Calculated properties

Crystal, Space group, Case, Theory, Remark, Result
low-density amorphous InGaZnO4 (5.24 g/cm³), -, "O atom (neighbours Ga at 1.84 Å (which has 3 O), Zn at 1.99 Å (4 O), In at 2.04 Å (4 O); 3.5 Å from the defect) at an O vacancy holding one H (charge 0; as H on metal; the missing O was bonded to 2 In, 1 Ga and 1 Zn; nearest metals Zn at 1.7 Å, Ga at 1.9 Å, In at 2.3 Å, In at 2.6 Å and In at 3.9 Å)", LAK on r2SCAN geometries, not checked against measurements; a learned potential made the glass; this form is never the stable one in HSE06, ¹⁷O isotropic hyperfine coupling constant -70.5 MHz; ¹⁷O hyperfine principal value (smallest in magnitude) -57.9 MHz; principal value of A(¹⁷O) with the second-largest magnitude -58.6 MHz; ¹⁷O hyperfine principal value (largest in magnitude) -95.0 MHz
"Al2SeTe2 monolayer, α-In2Se3 structure, selenium-aluminum-tellurium-aluminum-tellurium from the bottom", -, "energy zero: polar form, fourfold metal down, structure: polarization reversed, lattice relaxed for this structure", r2SCAN meta-GGA, not checked against measurements, ΔE_tot w.r.t. the polar polymorph 77.76 meV per 5-atom cell
AlBrI2* dissociation to AlI2* + Br* on the (110) face of Al-terminated D0₂₃ (ZrAl3-type) ZrAl3, -, -, rev-vdW-DF2, this method missed its lab check, activation barrier relative to the adsorbed reactant 0.02 eV; transition-state energy relative to the gas-phase reactant -2.55 eV
Nb, "Im-3m, #229", "unsupported 0.7-nm-thick nanosheet with (110) faces, made, 3 atomic layers thick, top surface covered by an ordered fluorine overlayer at 6.4 atoms nm⁻²", r2SCAN meta-GGA, -, DOS(E_F) normalised by the number of atoms in the conductor 1.03 states/(eV atom)
gaseous BMe(PH3), -, name: methyl(phosphine)boron, binary-encounter-Bethe (BEB) theory on Hartree-Fock orbitals with an ωB97M-V threshold, this method missed its lab check; a ground state's spin is unsure, σ_max (total electron-impact ionization) 10.4 Å²
alpha-quartz SiO2, "P3221, #154", "aluminum-on-silicon substitution next to interstitial hydrogen (Al_Si–H_i), M_tot = 1 μ_B at q = +1, M_tot = 0 μ_B at q = 0", DD-r2SCAN, such values missed their lab check, emission FWHM at 0 K for electron capture in charge state +1 0.82 eV
anatase (TiO2), -, "scandium-on-titanium substitution (Sc_Ti), charge 0, spin 1/2, about C2v symmetry, nucleus: Ti with 6 O at 1.83 to 2.09 Å, 2.09 Å from the atom with the most spin, mean of 2 alike", DD-PBE0 on HSE06 geometries, "a lower, rearranged state exists", ⁴⁷Ti isotropic hyperfine coupling constant 2.75 MHz; dipolar hyperfine constant T for ⁴⁷Ti (A∥ = a_iso + 2T) -0.17 MHz; e²qQ/h of ⁴⁷Ti 22.1 MHz; net spin within the atom's Voronoi cell -0.022 electrons
Al3 Ru2, "I4/mmm, #139", "vacancy-mediated lanthanum diffusion, substituting for Ru, as a complex with a vacant Ru site", r2SCAN meta-GGA, -, magnetic moment of La in the lowest-energy state 0 μ_B; ΔV_rel (ground state) 18.3 Å^3; nearest lanthanum-aluminum separation in the lowest-energy state 2.72 Å; nearest lanthanum-ruthenium separation in the lowest-energy state 3.42 Å